Computed values

Crystal; Space group; observed; Theory; Remark; Energy of formation [eV/atom]
Se2I; C2/m; -; rev-vdW-DF2; -; -0.11
Fe2Co2Pt5Au3; Cm; -; HSE06 hybrid DFT; doubtful: it includes the strain energy of another functional's geometry; -0.28
antimony telluride; I4_1md; Sb2Te3 (rhombohedral, R-3m): formation enthalpy -56.5 kJ/mol, or -0.117 eV/atom (298 K); DFT-LDA; doubtful: it includes the strain energy of another functional's geometry; 0.13
LiScSn2O6; R3; -; DFT-LDA; doubtful: it includes the strain energy of another functional's geometry; -2.50